Simulation summary

Compound & Symmetry & Case & Functional & Remark & Result \\
\hline
ZnMgSiGeO6 & R3 & ε = +1% along [0001], all other strain components zero & GGA-PBE & doubtful & mh* (harmonic average over directions) 3.193 m₀ \\
Sn3Pb4S5Se2 & R3m & (0001) biaxial strain, ε∥ = -3%, ε⊥ = 0 & PET-MAD-S 1.6 (machine-learned potential) & - & strain energy 18.44 meV per atom; half-trace of the in-plane stress tensor (compression negative) -3.897 GPa \\